Simulation summary

Al6P5As (P3m1) was studied in GFN1-xTB (tight binding), where its volume equals 21.5 Å³/atom.